Simulation summary

Q: What does HSE06 on r2SCAN geometries give for an In atom (with a share of the trapped electrons; neighbours O at 2.14, 2.24, 2.27 and 2.31 Å; nearest metal Zn at 2.80 Å; 2.67 Å from the defect) at interstitial H (charge -1; as a hydroxyl; nearest metals In at 2.3 Å, Zn at 2.4 Å, In at 2.5 Å, Zn at 2.5 Å and In at 2.7 Å) in amorphous In-Ga-Zn oxide (In:Ga:Zn = 4:1:1) (remark: such values missed their lab check, which had only other elements; a learned potential made the glass; it may ionize in a larger cell; metals trap two of the electrons, and in HSE06 such forms are almost never as stable as charge +1; the sign means little, as η is near 1)?
A: The ¹¹⁵In NMR quadrupolar coupling parameter C_Q is 234 MHz and the quadrupole asymmetry parameter η is 0.93.

Task: estimate the HSE06 on r2SCAN geometries result for an In atom (bonded to 6 O; 2.77 Å from the defect) at interstitial H (charge +1; as a hydroxyl; nearest metals Zn at 2.3 Å, Zn at 2.6 Å, Zn at 2.7 Å, In at 2.8 Å and In at 2.8 Å) in amorphous In-Ga-Zn-O (In:Ga:Zn = 4:2:3) (remark: such values missed their lab check, which had only other elements; a learned potential made the glass).
Answer: ¹¹⁵In NMR quadrupolar coupling parameter C_Q -170 MHz

Q: What does HSE06 on r2SCAN geometries give for an In atom (bonded to 5 O at 2.04 to 2.20 Å) in amorphous In-Ga-Zn-O (In:Ga:Zn = 5:1:6) (non-defective cell, melt-quench realization 4) (remark: such values missed their lab check, which had only other elements; a learned potential made the glass)?
A: The ¹¹⁵In NMR quadrupolar coupling parameter C_Q is -149 MHz.

Q: What does HSE06 on r2SCAN geometries give for an In atom (bonded to 5 O; 3.65 Å from the defect) at interstitial H (charge +1; as a hydroxyl; nearest metals In at 2.6 Å, In at 2.6 Å, Ga at 2.7 Å, In at 3.1 Å and Zn at 3.2 Å) in amorphous In-Ga-Zn-O (In:Ga:Zn = 10:1:1) (remark: such values missed their lab check, which had only other elements; a learned potential made the glass)?
A: The ¹¹⁵In NMR quadrupolar coupling parameter C_Q is -137 MHz.

Q: What does LAK on r2SCAN geometries give for an In atom (bonded to 6 O; 3.85 Å from the defect) at interstitial H (charge +1; as a hydroxyl; nearest metals Zn at 2.6 Å, Ga at 2.6 Å, Zn at 2.7 Å, In at 2.8 Å and In at 3.2 Å) in amorphous InGaZnO4 (cooled at 3 K/ps) (remark: such values missed their lab check, which had only other elements; a learned potential made the glass; includes a lasting rearrangement of the glass)?
A: The ¹¹⁵In NMR quadrupolar coupling parameter C_Q is 266 MHz.

Q: What does r2SCAN give for an In atom (bonded to 6 O; 3.43 Å from the defect) at interstitial H (charge -1; as a hydroxyl; nearest metals In at 2.7 Å, In at 2.7 Å, In at 2.9 Å, In at 3.1 Å and Zn at 3.1 Å) in amorphous In-Zn-O with In:Zn = 1:1 (remark: such values missed their lab check, which had only other elements; a learned potential made the glass; it may ionize in a larger cell; metals trap two of the electrons, and in HSE06 such forms are almost never as stable as charge +1; includes a lasting rearrangement of the glass)?
A: The ¹¹⁵In NMR quadrupolar coupling parameter C_Q is 151 MHz and the quadrupole asymmetry parameter η is 0.83.

Task: estimate the HSE06 on r2SCAN geometries result for an In atom (neighbours O at 2.09, 2.11, 2.12, 2.15 and 2.20 Å; nearest metal Zn at 3.01 Å; 2.45 Å from the defect) at an O vacancy (charge +2; the missing O was bonded to 2 In and 1 Ga; nearest metals In at 2.2 Å, In at 2.5 Å, Ga at 3.0 Å, Ga at 3.1 Å and In at 3.3 Å) in amorphous In-Ga-Zn-O (In:Ga:Zn = 3:1:2) (remark: such values missed their lab check, which had only other elements; a learned potential made the glass; includes a lasting rearrangement of the glass).
Answer: ¹¹⁵In NMR quadrupolar coupling parameter C_Q 301 MHz and quadrupole asymmetry parameter η 0.74

Q: What does r2SCAN give for an In atom (bonded to 6 O; 3.16 Å from the defect) at an O vacancy holding one H (charge -1; as H on metal; the missing O was bonded to 1 In and 3 Zn; nearest metals Zn at 1.5 Å, Zn at 2.0 Å, Zn at 2.1 Å, In at 2.1 Å and In at 3.5 Å) in amorphous In-Zn oxide (In:Zn = 1:3) (remark: such values missed their lab check, which had only other elements; a learned potential made the glass; it may ionize in a larger cell; metals trap two of the electrons, and in HSE06 such forms are almost never as stable as charge +1)?
A: The ¹¹⁵In NMR quadrupolar coupling parameter C_Q is -339 MHz and the quadrupole asymmetry parameter η is 0.42.

Q: What does r2SCAN with semicore states give for an In atom (bonded to 5 O at 2.07 to 2.26 Å) in amorphous In-Ga-Zn oxide (In:Ga:Zn = 3:1:1) (defect-free, quenched sample 2) (remark: such values missed their lab check, which had only other elements; a learned potential made the glass)?
A: The ¹¹⁵In NMR quadrupolar coupling parameter C_Q is -154 MHz.

Task: estimate the HSE06 on r2SCAN geometries result for an In atom (bonded to 5 O; to 6 O without the defect; 2.61 Å from the defect) at an O vacancy holding one H (charge -1; as H on metal; the missing O was bonded to 4 In; nearest metals In at 2.1 Å, In at 2.3 Å, In at 2.3 Å, In at 2.6 Å and Ga at 3.1 Å) in amorphous In-Ga oxide (In:Ga = 1:1) (remark: such values missed their lab check, which had only other elements; a learned potential made the glass; it may ionize in a larger cell; metals trap two of the electrons, and in HSE06 such forms are almost never as stable as charge +1).
Answer: ¹¹⁵In NMR quadrupolar coupling parameter C_Q -353 MHz

Q: What does r2SCAN give for an In atom (bonded to 5 O at 2.02 to 2.23 Å) in amorphous In-Ga-Zn-O (In:Ga:Zn = 2:1:1) (non-defective cell, melt-quench realization 6) (remark: such values missed their lab check, which had only other elements; a learned potential made the glass)?
A: The ¹¹⁵In NMR quadrupolar coupling parameter C_Q is 272 MHz and the quadrupole asymmetry parameter η is 0.65.

Q: What does LAK on r2SCAN geometries give for an In atom (bonded to 6 O; 3.01 Å from the defect) at an O vacancy holding two H (charge +2; as one H on metal and a hydroxyl; the missing O was bonded to 4 In and 1 Zn; nearest metals Zn at 2.0 Å, In at 2.3 Å, In at 2.6 Å, In at 2.7 Å and In at 2.8 Å) in amorphous In-Zn-O with In:Zn = 5:1 (remark: such values missed their lab check, which had only other elements; a learned potential made the glass)?
A: The ¹¹⁵In NMR quadrupolar coupling parameter C_Q is 186 MHz.

Q: What does HSE06 on r2SCAN geometries give for an In atom (bonded to 6 O at 2.10 to 2.40 Å) in glassy In2O3 (non-defective cell, melt-quench realization 3) (remark: such values missed their lab check, which had only other elements; a learned potential made the glass)?
A: The ¹¹⁵In NMR quadrupolar coupling parameter C_Q is -227 MHz.

Task: estimate the LAK on r2SCAN geometries result for an In atom (bonded to 6 O at 2.06 to 2.35 Å) in amorphous In-Ga-O with In:Ga = 2:1 (non-defective cell, melt-quench realization 2) (remark: such values missed their lab check, which had only other elements; a learned potential made the glass).
Answer: ¹¹⁵In NMR quadrupolar coupling parameter C_Q 109 MHz

Q: What does r2SCAN give for an In atom (bonded to 5 O at 2.05 to 2.18 Å) in amorphous In-Ga-Zn-O (In:Ga:Zn = 1:2:1) (non-defective cell, melt-quench realization 4) (remark: such values missed their lab check, which had only other elements; a learned potential made the glass; the sign means little, as η is near 1)?
A: The ¹¹⁵In NMR quadrupolar coupling parameter C_Q is -104 MHz and the quadrupole asymmetry parameter η is 0.93.

Q: What does LAK on r2SCAN geometries give for an In atom (bonded to 5 O; 2.67 Å from the defect) at interstitial H (charge +1; as a hydroxyl; nearest metals Zn at 2.4 Å, Zn at 2.6 Å, In at 2.7 Å, In at 2.7 Å and In at 2.8 Å) in amorphous In-Ga-Zn-O (In:Ga:Zn = 2:2:1) (remark: such values missed their lab check, which had only other elements; a learned potential made the glass)?
A: The ¹¹⁵In NMR quadrupolar coupling parameter C_Q is -190 MHz.